Relaxed structures from a DFT study of Si at the Σ5 (310)[001] symmetric tilt grain boundary in bcc Ta

They can include metastable forms and reference structures, such as a clean host or a free molecule. Learned potentials proposed many of the starting structures, and made any amorphous part.

A periodic cell (SiTa152), relaxed in r2SCAN with the first 24 atoms held:
153
Lattice="9.9145 0 0 -3.3048 10.4508 0 0 0 27.0863" pbc="T T T"
Ta 5.351 3.346 0.003
Ta 3.698 8.571 0.003
Ta 8.88 0.221 0.756
Ta 2.652 3.876 0.762
Ta 7.227 5.446 0.756
Ta 1 9.101 0.762
Ta 0.131 5.196 1.032
Ta -1.521 10.422 1.032
Ta 4.112 1.633 1.996
Ta 0.39 2.349 1.955
Ta 2.46 6.859 1.996
Ta -1.262 7.575 1.955
Ta 3.286 4.246 25.09
Ta -0.436 4.962 25.131
Ta 1.633 9.471 25.09
Ta -2.088 10.188 25.131
Ta 0.958 2.584 26.054
Ta -0.695 7.809 26.054
Ta 3.478 1.263 26.324
Ta 8.053 2.833 26.33
Ta 1.826 6.488 26.324
Ta 6.401 8.059 26.33
Ta 6.177 0.733 27.083
Ta 4.524 5.959 27.083
Ta 7.132 2.426 2.044
Ta 5.478 7.651 2.043
Ta 5.136 4.557 2.749
Ta 3.48 9.785 2.743
Ta -1.272 4.477 3.172
Ta -2.931 9.702 3.167
Ta 2.113 4.342 3.302
Ta 0.458 9.571 3.304
Ta 2.075 1.324 4.12
Ta 8.655 1.321 4.095
Ta 7.007 6.547 4.085
Ta 0.427 6.553 4.119
Ta 5.458 1.349 4.275
Ta 3.802 6.572 4.27
Ta 7.03 3.467 5.127
Ta 5.37 8.693 5.11
Ta 0.404 3.389 5.234
Ta 3.785 3.39 5.231
Ta -1.25 8.618 5.23
Ta 2.135 8.617 5.229
Ta 0.431 0.319 6.221
Ta 7.04 0.322 6.219
Ta -1.209 5.544 6.217
Ta 5.395 5.547 6.211
Ta 3.704 0.282 6.263
Ta 2.054 5.501 6.261
Ta 2.076 2.393 7.301
Ta 5.406 2.436 7.265
Ta 8.69 2.402 7.29
Ta 0.448 7.612 7.326
Ta 7.047 7.64 7.259
Ta 3.744 7.662 7.274
Ta 5.392 9.778 8.248
Ta 3.689 4.569 8.323
Ta 7.057 4.566 8.259
Ta 2.032 9.784 8.329
Ta 0.485 4.486 8.366
Ta -1.217 9.695 8.372
Ta 3.663 1.35 9.275
Ta 5.388 6.667 9.326
Ta 0.438 1.357 9.43
Ta 7.05 1.408 9.416
Ta -1.168 6.609 9.371
Ta 2.065 6.609 9.383
Ta 3.758 8.864 10.212
Ta 8.748 3.464 10.261
Ta 5.331 3.601 10.279
Ta 7.048 8.704 10.308
Ta 2.358 3.346 10.744
Ta 0.563 8.592 10.685
Ta 6.995 5.62 11.362
Ta 1.941 0.233 11.461
Ta 5.124 0.919 11.49
Ta 0.328 5.396 11.477
Ta 3.607 6.047 11.568
Ta 8.419 0.444 11.955
Ta 7.354 3.045 12.496
Ta 5.635 8.125 12.494
Ta 0.372 2.483 12.552
Ta -1.461 7.644 12.683
Ta 2.938 8.956 12.713
Ta 4.803 3.825 12.946
Ta 2.991 1.831 13.498
Ta 1.138 6.995 13.515
Ta 0.349 9.684 13.486
Ta 2.125 4.474 13.576
Ta 5.804 1.117 14.108
Ta 6.481 5.844 14.054
Ta -2.41 10.344 14.217
Ta -0.687 4.819 14.321
Ta 3.833 6.703 14.344
Ta 8.652 1.942 14.743
Ta 4.658 9.769 14.769
Si 6.732 3.529 15.178
Ta 1.262 2.688 15.623
Ta 4.149 3.476 15.602
Ta -0.587 7.958 15.583
Ta 2.207 8.755 15.566
Ta 6.424 7.986 15.653
Ta 3.189 0.607 16.234
Ta 1.349 5.808 16.34
Ta 6.325 0.984 16.74
Ta 7.827 5.817 16.665
Ta 9.579 0.543 16.831
Ta 4.47 6.083 16.849
Ta -0.454 3.757 17.57
Ta -1.967 9.041 17.747
Ta 4.447 9.004 17.712
Ta 2.794 3.873 17.836
Ta 6.135 3.87 17.782
Ta 1.151 9.141 17.901
Ta 1.238 1.758 18.718
Ta 4.504 1.803 18.735
Ta -0.421 6.905 18.682
Ta 7.874 1.739 18.837
Ta 2.776 7.016 18.784
Ta 6.226 6.98 18.801
Ta 1.18 4.876 19.775
Ta 4.522 4.937 19.84
Ta 7.845 4.88 19.779
Ta -0.425 10.139 19.825
Ta 6.197 10.09 19.803
Ta 2.907 10.169 19.843
Ta 2.845 2.797 20.831
Ta 1.19 8.018 20.826
Ta -0.435 2.822 20.859
Ta 6.187 2.826 20.866
Ta -2.075 8.034 20.868
Ta 4.538 8.049 20.869
Ta 1.194 0.701 21.86
Ta 4.587 0.7 21.878
Ta -0.456 5.911 21.853
Ta 2.924 5.92 21.871
Ta 7.839 0.765 21.973
Ta 6.179 5.994 21.963
Ta 4.605 3.892 22.816
Ta 2.951 9.107 22.818
Ta 1.219 3.872 22.961
Ta 7.81 3.864 22.997
Ta -0.423 9.098 22.972
Ta 6.161 9.091 22.997
Ta 2.918 1.697 23.783
Ta 1.268 6.92 23.789
Ta -0.466 1.814 23.931
Ta -2.118 7.039 23.922
Ta 5.949 1.914 24.344
Ta 4.3 7.134 24.343
Ta 6.29 5.009 25.038
Ta 4.635 10.231 25.034

A periodic cell (SiTa151), relaxed in r2SCAN with the first 24 atoms held:
152
Lattice="9.9145 0 0 -3.3048 10.4508 0 0 0 27.0863" pbc="T T T"
Ta 5.351 3.346 0.003
Ta 3.698 8.571 0.003
Ta 8.88 0.221 0.756
Ta 2.652 3.876 0.762
Ta 7.227 5.446 0.756
Ta 1 9.101 0.762
Ta 0.131 5.196 1.032
Ta -1.521 10.422 1.032
Ta 4.112 1.633 1.996
Ta 0.39 2.349 1.955
Ta 2.46 6.859 1.996
Ta -1.262 7.575 1.955
Ta 3.286 4.246 25.09
Ta -0.436 4.962 25.131
Ta 1.633 9.471 25.09
Ta -2.088 10.188 25.131
Ta 0.958 2.584 26.054
Ta -0.695 7.809 26.054
Ta 3.478 1.263 26.324
Ta 8.053 2.833 26.33
Ta 1.826 6.488 26.324
Ta 6.401 8.059 26.33
Ta 6.177 0.733 27.083
Ta 4.524 5.959 27.083
Ta 7.114 2.401 2.057
Ta 5.461 7.625 2.059
Ta 5.11 4.538 2.746
Ta 3.461 9.761 2.753
Ta -1.296 4.439 3.178
Ta -2.944 9.667 3.18
Ta 2.094 4.315 3.318
Ta 0.439 9.543 3.313
Ta 8.626 1.27 4.112
Ta 0.396 6.5 4.131
Ta 6.972 6.493 4.11
Ta 2.048 1.272 4.15
Ta 5.421 1.291 4.299
Ta 3.77 6.518 4.298
Ta 5.349 8.632 5.148
Ta 6.987 3.4 5.155
Ta 0.367 3.313 5.257
Ta 3.745 3.318 5.263
Ta -1.291 8.552 5.253
Ta 2.093 8.559 5.25
Ta -1.277 5.447 6.244
Ta 0.391 0.226 6.261
Ta 3.657 0.188 6.293
Ta 7.002 0.234 6.258
Ta 2.004 5.415 6.277
Ta 5.35 5.455 6.255
Ta 5.338 2.319 7.324
Ta 8.638 2.305 7.319
Ta 0.355 7.526 7.305
Ta 6.985 7.532 7.319
Ta 3.714 7.569 7.286
Ta 2.035 2.277 7.369
Ta 6.988 4.428 8.33
Ta 5.351 9.654 8.339
Ta 0.361 4.341 8.402
Ta 3.631 4.424 8.353
Ta -1.262 9.587 8.444
Ta 1.974 9.657 8.378
Ta 1.945 6.465 9.245
Ta 3.609 1.228 9.428
Ta 7.021 1.272 9.414
Ta -1.276 6.503 9.409
Ta 5.302 6.486 9.439
Ta 0.373 1.234 9.484
Ta 5.27 3.359 10.301
Ta 3.636 8.652 10.32
Ta 8.672 3.302 10.401
Ta 6.982 8.54 10.419
Ta 2.102 3.285 10.649
Ta 0.626 8.367 10.881
Ta 1.916 0.084 11.53
Ta 5.255 0.502 11.489
Ta 0.233 5.358 11.454
Ta 7.006 5.383 11.516
Ta 3.194 6.041 11.542
Ta 8.541 0.174 11.633
Ta 7.211 2.69 12.618
Ta 5.532 7.595 12.573
Ta 4.738 4.004 12.784
Ta -1.534 7.529 12.827
Ta 0.161 2.279 12.852
Ta 3.112 8.767 12.972
Si 1.913 4.288 13.165
Ta 2.993 1.843 13.366
Ta 1.134 6.87 13.621
Ta 0.409 9.583 13.595
Ta 5.648 1.005 14.187
Ta -0.629 4.898 14.319
Ta -2.267 10.233 14.288
Ta 3.676 6.042 14.418
Ta 8.132 0.09 14.534
Ta 6.472 5.448 14.475
Ta 6.026 8.131 15.434
Ta 7.821 2.912 15.499
Ta 1.372 2.985 15.497
Ta 4.652 3.222 15.548
Ta -0.616 8.023 15.6
Ta 2.752 8.44 15.65
Ta 3.069 0.784 16.257
Ta 1.307 6.034 16.541
Ta -0.287 0.906 16.618
Ta 7.876 6.026 16.713
Ta 6.214 0.94 16.78
Ta 4.598 6.175 16.883
Ta -0.324 3.961 17.598
Ta -2.049 9.237 17.604
Ta 2.942 4.02 17.654
Ta 6.278 4.001 17.71
Ta 1.183 9.213 17.702
Ta 4.607 9.263 17.679
Ta 1.331 1.885 18.606
Ta 4.542 1.946 18.689
Ta 7.935 1.935 18.733
Ta -0.39 7.093 18.682
Ta 2.861 7.188 18.757
Ta 6.24 7.169 18.796
Ta 1.269 5.007 19.721
Ta -0.388 10.239 19.718
Ta 4.584 5.036 19.8
Ta 7.892 5.011 19.784
Ta 2.933 10.277 19.78
Ta 6.241 10.258 19.75
Ta -0.366 2.919 20.817
Ta 2.889 2.884 20.789
Ta 6.24 2.93 20.836
Ta 1.226 8.126 20.807
Ta -2.036 8.156 20.832
Ta 4.571 8.169 20.847
Ta 1.241 0.781 21.813
Ta 4.618 0.79 21.815
Ta -0.418 6.005 21.83
Ta 2.962 6.009 21.831
Ta 7.873 0.857 21.925
Ta 6.208 6.083 21.951
Ta 4.632 3.958 22.79
Ta 2.984 9.199 22.795
Ta 1.257 3.941 22.934
Ta -0.397 9.172 22.944
Ta 7.837 3.933 22.977
Ta 6.183 9.163 22.976
Ta 2.945 1.729 23.767
Ta 1.29 6.959 23.772
Ta -0.437 1.867 23.893
Ta -2.099 7.09 23.906
Ta 5.958 1.95 24.329
Ta 4.303 7.176 24.333
Ta 6.305 5.037 25.035
Ta 4.658 10.271 25.036

A periodic cell (SiTa151), relaxed in r2SCAN with the first 24 atoms held:
152
Lattice="9.9145 0 0 -3.3048 10.4508 0 0 0 27.0863" pbc="T T T"
Ta 5.351 3.346 0.003
Ta 3.698 8.571 0.003
Ta 8.88 0.221 0.756
Ta 2.652 3.876 0.762
Ta 7.227 5.446 0.756
Ta 1 9.101 0.762
Ta 0.131 5.196 1.032
Ta -1.521 10.422 1.032
Ta 4.112 1.633 1.996
Ta 0.39 2.349 1.955
Ta 2.46 6.859 1.996
Ta -1.262 7.575 1.955
Ta 3.286 4.246 25.09
Ta -0.436 4.962 25.131
Ta 1.633 9.471 25.09
Ta -2.088 10.188 25.131
Ta 0.958 2.584 26.054
Ta -0.695 7.809 26.054
Ta 3.478 1.263 26.324
Ta 8.053 2.833 26.33
Ta 1.826 6.488 26.324
Ta 6.401 8.059 26.33
Ta 6.177 0.733 27.083
Ta 4.524 5.959 27.083
Ta 7.116 2.413 2.055
Ta 5.469 7.641 2.056
Ta 5.113 4.55 2.751
Ta 3.461 9.78 2.753
Ta -1.288 4.458 3.178
Ta -2.937 9.688 3.183
Ta 2.098 4.335 3.312
Ta 0.445 9.557 3.315
Ta 2.059 1.301 4.141
Ta 8.633 1.3 4.109
Ta 0.406 6.536 4.134
Ta 6.984 6.526 4.109
Ta 5.421 1.324 4.301
Ta 3.781 6.556 4.29
Ta 6.989 3.438 5.146
Ta 0.371 3.362 5.245
Ta 5.355 8.673 5.151
Ta 3.75 3.364 5.264
Ta -1.271 8.6 5.263
Ta 2.103 8.601 5.263
Ta -1.269 5.511 6.229
Ta 5.364 5.516 6.237
Ta 3.673 0.247 6.311
Ta 0.404 0.288 6.261
Ta 7.006 0.293 6.258
Ta 2.018 5.472 6.269
Ta 2.049 2.356 7.334
Ta 5.331 2.39 7.328
Ta 8.64 2.366 7.298
Ta 0.403 7.581 7.344
Ta 3.709 7.618 7.294
Ta 7.01 7.599 7.312
Ta 0.363 4.449 8.347
Ta 3.647 4.516 8.35
Ta 6.987 4.492 8.32
Ta 5.359 9.732 8.309
Ta -1.201 9.677 8.44
Ta 1.995 9.743 8.395
Ta 1.986 6.523 9.346
Ta 7.009 1.372 9.398
Ta -1.244 6.531 9.436
Ta 5.355 6.575 9.385
Ta 0.452 1.312 9.452
Ta 3.585 1.38 9.505
Ta 8.698 3.383 10.328
Ta 5.27 3.506 10.345
Ta 7.051 8.607 10.331
Ta 3.681 8.727 10.304
Si 2.049 3.562 10.507
Ta 0.603 8.489 10.784
Ta 8.629 0.287 11.546
Ta 5.27 0.658 11.53
Ta 0.241 5.369 11.473
Ta 3.516 5.968 11.49
Ta 1.96 0.01 11.551
Ta 6.918 5.498 11.577
Ta 7.487 2.818 12.605
Ta 5.773 8.036 12.592
Ta 0.309 2.324 12.663
Ta -1.421 7.52 12.808
Ta 4.941 3.714 12.937
Ta 3.226 8.924 12.905
Ta 3.025 1.713 13.434
Ta 2.151 4.317 13.412
Ta 1.311 6.939 13.486
Ta 0.509 9.571 13.633
Ta 5.698 1.136 14.233
Ta 4.015 6.301 14.189
Ta -0.567 4.894 14.267
Ta -2.215 10.152 14.333
Ta 8.264 0.204 14.485
Ta 6.589 5.417 14.52
Ta 1.166 2.72 15.499
Ta 7.777 2.882 15.507
Ta 4.243 3.423 15.546
Ta 6.109 8.117 15.498
Ta -0.495 7.896 15.573
Ta 2.74 8.522 15.582
Ta 1.517 5.787 16.236
Ta 3.087 0.676 16.328
Ta 9.575 0.753 16.73
Ta 7.903 5.956 16.74
Ta 6.178 0.863 16.802
Ta 4.516 6.1 16.797
Ta -0.349 3.874 17.608
Ta -2.01 9.109 17.624
Ta 6.208 3.939 17.685
Ta 1.201 9.111 17.713
Ta 4.581 9.166 17.699
Ta 2.85 3.871 17.781
Ta 1.274 1.766 18.67
Ta 4.523 1.858 18.734
Ta -0.371 6.999 18.663
Ta 2.861 7.085 18.727
Ta 7.878 1.866 18.771
Ta 6.227 7.089 18.784
Ta -0.39 10.151 19.737
Ta 1.246 4.929 19.754
Ta 7.873 4.947 19.768
Ta 4.586 4.981 19.803
Ta 2.921 10.195 19.789
Ta 6.22 10.174 19.774
Ta 2.878 2.826 20.797
Ta -0.396 2.861 20.836
Ta 6.223 2.874 20.847
Ta 1.225 8.048 20.794
Ta -2.041 8.091 20.835
Ta 4.568 8.098 20.846
Ta 1.231 0.726 21.834
Ta 4.612 0.727 21.835
Ta -0.424 5.953 21.832
Ta 2.955 5.955 21.84
Ta 7.858 0.805 21.939
Ta 6.21 6.031 21.945
Ta 4.625 3.92 22.799
Ta 2.974 9.146 22.798
Ta 1.25 3.9 22.947
Ta -0.4 9.125 22.943
Ta 7.83 3.898 22.981
Ta 6.177 9.124 22.982
Ta 2.938 1.708 23.77
Ta 1.286 6.934 23.772
Ta -0.447 1.839 23.907
Ta -2.098 7.065 23.906
Ta 5.957 1.928 24.334
Ta 4.304 7.153 24.334
Ta 6.302 5.024 25.033
Ta 4.651 10.251 25.034

A slab (SiTa151, net moment 0.1 μB), relaxed in r2SCAN with the first 24 atoms held:
152
Lattice="9.9145 0 0 -3.3048 10.4508 0 0 0 38.6" pbc="T T F"
Ta 3.282 4.238 17.803
Ta -0.467 4.982 17.841
Ta 1.629 9.464 17.803
Ta -2.119 10.208 17.841
Ta 0.947 2.612 18.764
Ta -0.705 7.838 18.764
Ta 3.464 1.256 19.032
Ta 8.037 2.838 19.034
Ta 1.811 6.482 19.032
Ta 6.385 8.064 19.034
Ta 6.165 0.733 19.792
Ta 5.338 3.345 19.808
Ta 4.513 5.958 19.792
Ta 3.685 8.571 19.808
Ta 8.867 0.224 20.561
Ta 2.639 3.868 20.572
Ta 7.214 5.449 20.561
Ta 0.987 9.093 20.572
Ta 0.122 5.22 20.834
Ta -1.531 10.446 20.834
Ta 4.119 1.629 21.799
Ta 0.365 2.369 21.759
Ta 2.466 6.854 21.799
Ta -1.287 7.594 21.759
Ta 6.005 1.934 6.534
Ta 1.368 7.116 6.502
Ta 4.394 7.091 6.508
Si 2.979 1.787 6.708
Ta 2.87 4.968 7.307
Ta 1.207 10.187 7.317
Ta -2.088 10.357 7.349
Ta 6.191 5.04 7.415
Ta -0.476 5.162 7.359
Ta 4.507 10.262 7.38
Ta 6.2 8.13 8.232
Ta 1.15 2.937 8.252
Ta 7.86 2.936 8.27
Ta -0.473 8.116 8.253
Ta 4.535 2.959 8.413
Ta 2.88 8.131 8.407
Ta 9.482 0.816 9.323
Ta 1.208 6.029 9.348
Ta 2.864 0.8 9.354
Ta 6.183 0.846 9.351
Ta 7.833 6.041 9.372
Ta 4.541 6.066 9.38
Ta -2.084 9.182 10.339
Ta -0.428 3.959 10.374
Ta 2.856 3.958 10.408
Ta 6.209 3.981 10.428
Ta 1.204 9.179 10.403
Ta 4.542 9.199 10.389
Ta 1.219 1.857 11.411
Ta -0.426 7.082 11.446
Ta 4.52 1.861 11.458
Ta 7.838 1.862 11.469
Ta 2.87 7.08 11.481
Ta 6.178 7.104 11.475
Ta 1.205 4.973 12.493
Ta 4.549 4.982 12.505
Ta 7.834 4.986 12.521
Ta -0.449 10.197 12.49
Ta 2.886 10.212 12.49
Ta 6.185 10.211 12.5
Ta -0.427 2.891 13.543
Ta 2.841 2.859 13.523
Ta 6.193 2.901 13.547
Ta -2.085 8.125 13.547
Ta 1.192 8.093 13.53
Ta 4.541 8.128 13.548
Ta 4.585 0.763 14.545
Ta 2.93 5.989 14.545
Ta 1.186 0.757 14.559
Ta 7.83 0.832 14.646
Ta -0.464 5.985 14.569
Ta 6.178 6.059 14.659
Ta 4.605 3.938 15.507
Ta 2.954 9.169 15.509
Ta 1.223 3.929 15.665
Ta 7.797 3.908 15.702
Ta 6.145 9.136 15.696
Ta -0.429 9.16 15.663
Ta 2.912 1.724 16.489
Ta 1.261 6.951 16.493
Ta -0.472 1.852 16.625
Ta -2.125 7.079 16.629
Ta 5.92 1.942 17.059
Ta 4.267 7.167 17.058
Ta 6.278 5.028 17.747
Ta 4.625 10.253 17.745
Ta 7.114 2.417 21.85
Ta 5.461 7.642 21.849
Ta 5.103 4.556 22.539
Ta 3.451 9.781 22.539
Ta -1.294 4.474 22.977
Ta -2.946 9.699 22.977
Ta 2.091 4.34 23.108
Ta 0.439 9.566 23.108
Ta 2.059 1.326 23.934
Ta 8.629 1.302 23.901
Ta 6.976 6.527 23.901
Ta 0.406 6.551 23.934
Ta 5.441 1.326 24.1
Ta 3.789 6.551 24.101
Ta 0.371 3.378 25.045
Ta 7.01 3.449 24.959
Ta -1.281 8.604 25.045
Ta 5.358 8.674 24.959
Ta 3.762 3.381 25.056
Ta 2.11 8.606 25.055
Ta 0.399 0.291 26.047
Ta -1.253 5.516 26.047
Ta 3.681 0.252 26.077
Ta 7.026 0.287 26.062
Ta 2.028 5.477 26.077
Ta 5.374 5.512 26.062
Ta 2.051 2.365 27.099
Ta 5.369 2.369 27.085
Ta 8.66 2.378 27.09
Ta 0.399 7.59 27.099
Ta 3.716 7.594 27.084
Ta 7.007 7.603 27.089
Ta 0.402 4.466 28.147
Ta 3.705 4.475 28.145
Ta 7.01 4.481 28.126
Ta -1.25 9.691 28.147
Ta 2.052 9.701 28.145
Ta 5.357 9.706 28.126
Ta 0.4 1.333 29.23
Ta 3.705 1.327 29.243
Ta 7.013 1.34 29.244
Ta -1.252 6.558 29.23
Ta 2.053 6.553 29.243
Ta 5.361 6.566 29.243
Ta 2.054 3.425 30.246
Ta 5.358 3.43 30.231
Ta 8.662 3.431 30.244
Ta 0.401 8.65 30.246
Ta 3.705 8.655 30.231
Ta 7.01 8.656 30.244
Ta 2.054 0.359 31.311
Ta 5.359 0.361 31.308
Ta 8.657 0.368 31.308
Ta 0.402 5.585 31.311
Ta 3.707 5.587 31.308
Ta 7.004 5.593 31.308
Ta 0.402 2.455 32.101
Ta 3.711 2.462 32.103
Ta 7.004 2.471 32.1
Ta -1.251 7.681 32.101
Ta 2.058 7.687 32.103
Ta 5.351 7.696 32.1

A slab (SiTa151, net moment 0.4 μB), relaxed in r2SCAN with the first 24 atoms held:
152
Lattice="9.9145 0 0 -3.3048 10.4508 0 0 0 38.6" pbc="T T F"
Ta 3.282 4.238 17.803
Ta -0.467 4.982 17.841
Ta 1.629 9.464 17.803
Ta -2.119 10.208 17.841
Ta 0.947 2.612 18.764
Ta -0.705 7.838 18.764
Ta 3.464 1.256 19.032
Ta 8.037 2.838 19.034
Ta 1.811 6.482 19.032
Ta 6.385 8.064 19.034
Ta 6.165 0.733 19.792
Ta 5.338 3.345 19.808
Ta 4.513 5.958 19.792
Ta 3.685 8.571 19.808
Ta 8.867 0.224 20.561
Ta 2.639 3.868 20.572
Ta 7.214 5.449 20.561
Ta 0.987 9.093 20.572
Ta 0.122 5.22 20.834
Ta -1.531 10.446 20.834
Ta 4.119 1.629 21.799
Ta 0.365 2.369 21.759
Ta 2.466 6.854 21.799
Ta -1.287 7.594 21.759
Ta 6.061 1.918 6.53
Ta 2.974 1.956 6.508
Ta 1.366 7.183 6.505
Si 4.452 6.967 6.723
Ta 2.838 4.982 7.31
Ta -0.379 5.164 7.3
Ta 1.19 10.241 7.348
Ta 6.174 5.032 7.353
Ta 4.523 10.268 7.378
Ta -2.101 10.395 7.352
Ta 7.881 2.94 8.228
Ta 6.247 8.172 8.225
Ta 1.166 2.902 8.288
Ta -0.473 8.162 8.295
Ta 4.522 2.932 8.401
Ta 2.86 8.181 8.392
Ta 9.479 0.806 9.347
Ta 7.841 6.041 9.303
Ta 1.219 6.055 9.344
Ta 2.854 0.835 9.366
Ta 6.2 0.845 9.356
Ta 4.546 6.059 9.384
Ta -0.427 3.971 10.367
Ta 2.871 3.971 10.415
Ta 6.206 3.99 10.38
Ta -2.079 9.193 10.377
Ta 1.199 9.207 10.44
Ta 4.547 9.195 10.374
Ta -0.433 7.083 11.438
Ta 6.193 7.102 11.439
Ta 1.218 1.864 11.452
Ta 4.532 1.871 11.485
Ta 7.837 1.876 11.46
Ta 2.873 7.092 11.459
Ta 1.211 4.981 12.483
Ta 4.549 4.991 12.508
Ta 7.836 4.991 12.503
Ta -0.446 10.205 12.492
Ta 2.9 10.217 12.497
Ta 6.176 10.213 12.512
Ta -0.432 2.9 13.543
Ta 2.844 2.877 13.54
Ta 6.201 2.908 13.544
Ta -2.086 8.123 13.541
Ta 1.195 8.095 13.53
Ta 4.544 8.129 13.533
Ta 4.59 0.773 14.549
Ta 2.935 5.999 14.546
Ta 1.187 0.764 14.563
Ta -0.465 5.989 14.557
Ta 6.181 6.061 14.649
Ta 7.832 0.834 14.651
Ta 4.609 3.949 15.506
Ta 2.955 9.168 15.504
Ta 1.225 3.94 15.668
Ta 7.798 3.913 15.696
Ta 6.144 9.135 15.694
Ta -0.428 9.164 15.671
Ta 2.912 1.726 16.491
Ta 1.259 6.953 16.488
Ta -0.472 1.855 16.626
Ta -2.124 7.08 16.624
Ta 5.92 1.944 17.061
Ta 4.267 7.17 17.061
Ta 6.279 5.029 17.747
Ta 4.627 10.252 17.746
Ta 7.114 2.417 21.849
Ta 5.461 7.642 21.85
Ta 5.103 4.556 22.539
Ta 3.45 9.782 22.539
Ta -1.293 4.474 22.977
Ta -2.946 9.699 22.977
Ta 2.091 4.341 23.108
Ta 0.439 9.566 23.108
Ta 2.059 1.326 23.934
Ta 8.629 1.302 23.901
Ta 6.976 6.527 23.901
Ta 0.407 6.551 23.935
Ta 5.441 1.326 24.1
Ta 3.789 6.551 24.1
Ta 0.371 3.378 25.045
Ta 7.01 3.449 24.959
Ta -1.281 8.604 25.045
Ta 5.358 8.674 24.959
Ta 3.762 3.381 25.055
Ta 2.109 8.606 25.056
Ta 0.399 0.291 26.047
Ta -1.254 5.516 26.047
Ta 3.681 0.252 26.077
Ta 7.026 0.287 26.062
Ta 2.028 5.477 26.077
Ta 5.374 5.512 26.062
Ta 2.051 2.365 27.099
Ta 5.369 2.369 27.085
Ta 8.66 2.378 27.09
Ta 0.399 7.59 27.099
Ta 3.716 7.594 27.085
Ta 7.007 7.603 27.09
Ta 0.402 4.466 28.147
Ta 3.705 4.475 28.145
Ta 7.01 4.48 28.127
Ta -1.25 9.691 28.147
Ta 2.052 9.701 28.145
Ta 5.358 9.706 28.126
Ta 0.4 1.333 29.231
Ta 3.705 1.327 29.244
Ta 7.013 1.34 29.244
Ta -1.252 6.558 29.231
Ta 2.053 6.553 29.244
Ta 5.361 6.566 29.244
Ta 2.054 3.425 30.246
Ta 5.358 3.43 30.231
Ta 8.663 3.431 30.244
Ta 0.401 8.65 30.246
Ta 3.705 8.655 30.231
Ta 7.01 8.656 30.244
Ta 2.054 0.359 31.311
Ta 5.36 0.361 31.308
Ta 8.657 0.367 31.308
Ta 0.402 5.585 31.311
Ta 3.707 5.586 31.308
Ta 7.004 5.593 31.308
Ta 0.402 2.455 32.102
Ta 3.711 2.462 32.103
Ta 7.004 2.47 32.1
Ta -1.251 7.68 32.102
Ta 2.059 7.687 32.103
Ta 5.351 7.696 32.101
